Compound  Case  Method  Remark  Quadrupole coupling C_Q of ¹⁷O [MHz]  Field-gradient asymmetry η
a-InGaZnO4 obtained at a quenching rate of 270 K ps⁻¹  O atom (bonded to 1 Ga and 2 Zn; 3.64 Å from the defect) at interstitial H (charge -1; as a hydroxyl; nearest metals Ga at 2.4 Å, In at 2.6 Å, In at 2.6 Å, Zn at 3.0 Å and Ga at 3.2 Å)  r2SCAN  such values missed their lab check; a learned potential made the glass; it may ionize in a larger cell; metals trap two of the electrons, and in HSE06 such forms are almost never as stable as charge +1; includes a lasting rearrangement of the glass  -4.36  0.82